## RbK3Se2 (space group P-4m2, No. 115)
DFT (LDA) results
ΔH_f: -1.2 eV atom⁻¹

## YScCu2Te4 (space group P2/m)
DFT (PBEsol) results
ΔH_f: -0.8 eV atom⁻¹